{"compound": "MgCd2Te3", "space_group": "P3m1", "method": "HSE06", "calculated widest gap near the Fermi level [eV]": 1.778, "calculated gap between filled and empty levels [eV]": 1.778}
{"compound": "Si2Sn", "space_group": "P-3m1, No. 164", "method": "LDA", "calculated widest gap near the Fermi level [eV]": 0.206, "calculated gap between filled and empty levels [eV]": 0.206}
{"compound": "Ag2CsI3", "space_group": "Cmcm, No. 63", "method": "HSE06@PBE", "calculated widest gap near the Fermi level [eV]": 3.320, "calculated gap between filled and empty levels [eV]": 3.320}
{"compound": "ordered NaCl0.8Br0.2", "space_group": "R-3m, No. 166", "method": "LDA", "calculated widest gap near the Fermi level [eV]": 3.917, "calculated gap between filled and empty levels [eV]": 3.917}